First-principles data

β-Si3N4(0001) with surface densities of 6.0 nm⁻² for NH2 and 6.0 nm⁻² for NH, band of the N-H stretch of hydrogen-bonded NH2 bonded to Hf and Si (one mode per cell) at the reacting site before the step N-HfCl3* + N2H4 → N-HfCl2(NHNH2)* + HCl (earlier: HfCl4 binds at N-H and loses Cl as HCl), cell area 1.5 nm²; r2SCAN+rVV10 (remark: not checked against measurements); IR intensity per cell with the field normal to the surface 30 km/mol
OsAl [#221], isolated 1.05 nm thick (100) slab, 7 atomic layers, symmetric Al termination; PBEsol on rescaled r2SCAN geometries; density of states at the Fermi level 0.571 states/(eV atom)
polar Pca2₁ phase of HfO2 with 12.5 cat.% Y and compensating vacancies on 3.12% of O sites, one Hf28Y4O62 quasi-random supercell as a single-domain (001) film, equibiaxial strain of +2%, Voigt axes set with 1 on the long axis and 3 on the polarization vector counted from the fluorite structure; DFT (LDA) (remark: not checked against measurements); piezoelectric stress coefficient e33 -1.54 C m⁻²; piezoelectric stress coefficient e31 -1.25 C m⁻²; piezoelectric stress coefficient e32 -1.17 C m⁻²; piezoelectric stress coefficient e15 -0.14 C m⁻²; piezoelectric stress coefficient e24 0.53 C m⁻²
MoOF4 adsorbed on Mo(110) precovered with 10.7 NH per nm², 1.12 nm² cell; r2SCAN+rVV10//rev-vdW-DF2 (remark: the same calculation in rev-vdW-DF2 missed its lab check on clean surfaces; it may split as it lands); adsorption energy relative to that on the clean surface (positive = destabilized) 1.22 eV
aqueous-phase [Zr(P2O7)(H2O)6], square antiprismatic, singlet, ligand bound by 2 phosphoryl O; ligand, in any protonation state: pyrophosphate; ωB97M-V/SMD//B3LYP-D4 with no outer waters; partial charge on Zr from IAO population analysis 1.79 e; q_IAO(P2O7 ligand) -2.82 e; IAO group charge averaged over the water ligands 0.17 e; highest IAO charge on any H atom 0.443 e
GaSb [#216], Be_i at the 90° Sb-core Shockley partial, Burgers vector 1/6⟨112⟩, line along ⟨110⟩, glide plane (111), core structure: glide set, with the double-period reconstruction, one defect per 17.3 Å of line; DFT-r2SCAN (remark: this method missed its lab check in Si; the core shifts or is rebuilt, so it depends on the defects' spacing; includes the potential of a charged line, which depends on the cell); defect–dislocation interaction energy at EF = Eg/2 above the VBM, attraction counted as positive, charge -2 at the core and 0 in bulk 1.31 eV
a single Zn adatom at an A step (with a square microfacet) of Ru(0001); transition-state theory on r2SCAN+rVV10 with PBEsol's prefactor (remark: this method missed its lab check on barriers; the slab's magnetism may be an artefact; only a scale, as the barrier is under 3 kT); per-path rate constant for adatom hopping on the terrace at 100 °C 9.4e+10 s⁻¹; per-path rate constant for adatom hopping on the terrace at 250 °C 2.2e+11 s⁻¹; per-path rate constant for adatom hopping on the terrace at 400 °C 3.6e+11 s⁻¹
SiO2(101) (α-cristobalite, OSiMe3: 2.4 nm⁻², OH: 2.4 nm⁻²), O atom (in C5H5F3O2; bonded to H and C; donating an H bond to O) of reacted trifluoroacetylacetone (enol) (turned into C6H8F3O2 (with CH3 from the slab, on Si)), adsorption density 0.61 nm⁻²; PBEsol ΔSCF on r2SCAN+rVV10 geometries (remark: its lab check passed, but had no case like this; one of several forms of this termination; other products may be lower); O 1s binding energy (referenced to the vacuum level of the adsorbate-free surface, calibrated to one measured line) 538.10 eV; ΔBE(O 1s) vs. the substrate peak 0.88 eV
bare (110) face of RuAl, Co atom (bonded to 5 C, and to 2 Al and 2 Ru of the surface) of intact adsorbed CoCp2, adsorption density 1.00 nm⁻²; RPBE ΔSCF on r2SCAN+rVV10 geometries (remark: its lab check passed, but had no case like this; partly dissociated, with a bond stretched by over 18%; may be in another magnetic state; its calibration, in a metal, may not carry over; at best metastable, as a reacted form is lower; less sure for a transition metal in a compound); Co 2p3/2 binding energy (referenced to the Fermi level, calibrated to one measured line) 777.95 eV
amorphous multicomponent oxide with In, Ga and Zn cations in a mole ratio of 2:1:1, O atom (of a hydroxyl; neighbours Ga at 1.88 Å (which has 4 O), Ga at 1.92 Å (5 O); H at 0.981 Å; 0.98 Å from the defect) at interstitial H (charge +1; as a hydroxyl; nearest metals Ga at 2.4 Å, Ga at 2.6 Å, Ga at 2.8 Å, In at 3.1 Å and Zn at 3.1 Å); LAK ΔSCF on r2SCAN geometries (remark: a learned potential made the glass; without the cell's charged background, about 0.2 eV higher per unit of positive charge); O 1s core-level binding energy shift relative to the O average in the defect-free film 2.31 eV
abstraction NiCl2(g) + GeH3(g) → NiCl(g) + GeH3Cl(g); transition-state theory with Eckart tunneling on PW6B95-D3(BJ)//ωB97X-D3(BJ) (remark: not checked against measurements; in ωB97M-V at 300 °C it's limited by collisions, so only an upper bound; overstated, as the saddle lies below the reactants); decadic logarithm of the reaction rate constant in cm³ per molecule per second at 100 °C in the high-pressure limit -9.5; decadic logarithm of the reaction rate constant in cm³ per molecule per second at 200 °C in the high-pressure limit -9.4; decadic logarithm of the reaction rate constant in cm³ per molecule per second at 300 °C in the high-pressure limit -9.4; decadic logarithm of the reaction rate constant in cm³ per molecule per second at 400 °C in the high-pressure limit -9.4
1T-HfS2 [P-3m1], interstitial Fe; r2SCAN+rVV10 with HSE06 band edges (remark: a lower state may be missing); zero-phonon line (ZPL) for hole capture at q = +1 1.13 eV; Franck-Condon shift dFC for capture of a hole by a center of charge +1 0.28 eV; free-to-bound emission linewidth at 300 K (hole capture in charge state +1) 0.28 eV